DFT results

gas-phase reaction MoOCl4 + Si(OCH3)(OSiH3)3 → Mo(OSi(OSiH3)3)(CH3O)Cl4, second reactant: a molecular model of a methoxy group; surface modeled: silica by ωB97M-V//ωB97X-D3(BJ) (ωB97X-V for some structures) → transmission coefficient κ (Eckart tunneling, highest TS, 100 °C) 1, transmission coefficient κ (Eckart tunneling, highest TS, 200 °C) 1, transmission coefficient κ (Eckart tunneling, highest TS, 300 °C) 1, transmission coefficient κ (Eckart tunneling, highest TS, 400 °C) 1
gas-phase protonolysis Ta(N(CH3)2)5 + CH3OH → Ta(N(CH3)2)4(CH3O) + HN(CH3)2 by ωB97M-V//ωB97X-D3(BJ) → transmission coefficient κ (Eckart tunneling, highest TS, 100 °C) 1, transmission coefficient κ (Eckart tunneling, highest TS, 200 °C) 1, transmission coefficient κ (Eckart tunneling, highest TS, 300 °C) 1, transmission coefficient κ (Eckart tunneling, highest TS, 400 °C) 1
the gas-phase protolysis Mo(CH2CHCH2)4 + CH3OH → Mo(CH2CHCH2)3(CH3O) + CH3CHCH2 by ωB97M-V//ωB97X-D3(BJ) → transmission coefficient κ (Eckart tunneling, highest TS, 100 °C) 2.8, transmission coefficient κ (Eckart tunneling, highest TS, 200 °C) 1.8, transmission coefficient κ (Eckart tunneling, highest TS, 300 °C) 1.5, transmission coefficient κ (Eckart tunneling, highest TS, 400 °C) 1.3
gas-phase oxidative-addition pathway from CuCl + HBr to CuHBrCl by ωB97M-V//ωB97X-D3(BJ) → Eckart transmission coefficient κ at 100 °C (highest TS, triplet pathway) 1.1, Eckart transmission coefficient κ at 200 °C (highest TS, triplet pathway) 1.1, Eckart transmission coefficient κ at 300 °C (highest TS, triplet pathway) 1, Eckart transmission coefficient κ at 400 °C (highest TS, triplet pathway) 1
the gas-phase protolysis RuF5 + (CH3)3CNH2 → Ru((CH3)3CNH)F4 + HF by ωB97M-V//ωB97X-D3(BJ) → Eckart-barrier tunnelling coefficient for the highest transition state on the quartet path at 100 °C 1, Eckart-barrier tunnelling coefficient for the highest transition state on the quartet path at 200 °C 1, Eckart-barrier tunnelling coefficient for the highest transition state on the quartet path at 300 °C 1, Eckart-barrier tunnelling coefficient for the highest transition state on the quartet path at 400 °C 1
gas-phase ligand exchange WO2Cl2 + (CH3)3CNH2 → WO2((CH3)3CNH)Cl + HCl by ωB97M-V//ωB97X-D3(BJ) → transmission coefficient κ (Eckart tunneling, highest TS, 100 °C) 1.1, transmission coefficient κ (Eckart tunneling, highest TS, 200 °C) 1.1, transmission coefficient κ (Eckart tunneling, highest TS, 300 °C) 1, transmission coefficient κ (Eckart tunneling, highest TS, 400 °C) 1
homogeneous gas-phase protolytic reaction between AlH(CH3)F and HF producing AlHF2 and CH4 by ωB97M-V//ωB97X-D3(BJ) → transmission coefficient κ (Eckart tunneling, highest TS, 100 °C) 1, transmission coefficient κ (Eckart tunneling, highest TS, 200 °C) 1, transmission coefficient κ (Eckart tunneling, highest TS, 300 °C) 1, transmission coefficient κ (Eckart tunneling, highest TS, 400 °C) 1
vapor-phase conversion of BCl2CH2CH3 and Zn(C2H5)2 into BCl(CH2CH3)2 and Zn(C2H5)Cl by exchange of ligands by ωB97M-V//ωB97X-D3(BJ) → transmission coefficient κ (Eckart tunneling, highest TS, 100 °C) 1, transmission coefficient κ (Eckart tunneling, highest TS, 200 °C) 1, transmission coefficient κ (Eckart tunneling, highest TS, 300 °C) 1, transmission coefficient κ (Eckart tunneling, highest TS, 400 °C) 1
gas-phase oxidative-addition pathway from Co(CO)3 + CH4 to CoH(CH3)(CO)3 by ωB97M-V//ωB97X-D3(BJ) → transmission coefficient κ (Eckart tunneling, highest TS, 100 °C) 1.2, transmission coefficient κ (Eckart tunneling, highest TS, 200 °C) 1.1, transmission coefficient κ (Eckart tunneling, highest TS, 300 °C) 1.1, transmission coefficient κ (Eckart tunneling, highest TS, 400 °C) 1.1
the gas-phase protolysis InH2Cl + H2 → InH3 + HCl by ωB97M-V//ωB97X-D3(BJ) → transmission coefficient κ (Eckart tunneling, highest TS, 100 °C) 1.8, transmission coefficient κ (Eckart tunneling, highest TS, 200 °C) 1.4, transmission coefficient κ (Eckart tunneling, highest TS, 300 °C) 1.3, transmission coefficient κ (Eckart tunneling, highest TS, 400 °C) 1.2
vapor-phase conversion of SiCl(CH3)3 and GeH4 into SiHCl(CH3)2 and GeH3CH3 by exchange of ligands by ωB97M-V//ωB97X-D3(BJ) → transmission coefficient κ (Eckart tunneling, highest TS, 100 °C) 1.1, transmission coefficient κ (Eckart tunneling, highest TS, 200 °C) 1.1, transmission coefficient κ (Eckart tunneling, highest TS, 300 °C) 1, transmission coefficient κ (Eckart tunneling, highest TS, 400 °C) 1
gas-phase protolysis Ti(CH3CH(CH3)O)4 + HI → Ti(CH3CH(CH3)O)3I + CH3CH(CH3)OH by ωB97M-V//ωB97X-D3(BJ) → transmission coefficient κ (Eckart tunneling, highest TS, 100 °C) 1, transmission coefficient κ (Eckart tunneling, highest TS, 200 °C) 1, transmission coefficient κ (Eckart tunneling, highest TS, 300 °C) 1, transmission coefficient κ (Eckart tunneling, highest TS, 400 °C) 1
gas-phase reaction MoCp2 + Si(OH)2(OSiH3)2 → MoH(OSi(OH)(OSiH3)2)Cp2, second reactant: a molecular model of a geminal silanol; surface modeled: silica by ωB97M-V//ωB97X-D3(BJ) → Eckart tunnelling correction κ at 100 °C for the highest transition state in the singlet channel 3.1, Eckart tunnelling correction κ at 200 °C for the highest transition state in the singlet channel 2, Eckart tunnelling correction κ at 300 °C for the highest transition state in the singlet channel 1.6, Eckart tunnelling correction κ at 400 °C for the highest transition state in the singlet channel 1.4
gas-phase protolysis Hf(N(CH3)2)3Cp + CH3OH → Hf(N(CH3)2)3(CH3O) + CpH by ωB97M-V//ωB97X-D3(BJ) → transmission coefficient κ (Eckart tunneling, highest TS, 100 °C) 2.4, transmission coefficient κ (Eckart tunneling, highest TS, 200 °C) 1.7, transmission coefficient κ (Eckart tunneling, highest TS, 300 °C) 1.4, transmission coefficient κ (Eckart tunneling, highest TS, 400 °C) 1.3
the gas-phase insertion CuI + SiCl2 → Cu(SiCl2I) by ωB97M-V//ωB97X-D3(BJ) → transmission coefficient κ (Eckart tunneling, highest TS, 100 °C) 1, transmission coefficient κ (Eckart tunneling, highest TS, 200 °C) 1, transmission coefficient κ (Eckart tunneling, highest TS, 300 °C) 1, transmission coefficient κ (Eckart tunneling, highest TS, 400 °C) 1
vapor-phase conversion of W(CH3)6 and Si2H6 into WH(CH3)5 and CH3SiH2SiH3 by exchange of ligands by ωB97M-V//ωB97X-D3(BJ) → transmission coefficient κ (Eckart tunneling, highest TS, 100 °C) 1, transmission coefficient κ (Eckart tunneling, highest TS, 200 °C) 1, transmission coefficient κ (Eckart tunneling, highest TS, 300 °C) 1, transmission coefficient κ (Eckart tunneling, highest TS, 400 °C) 1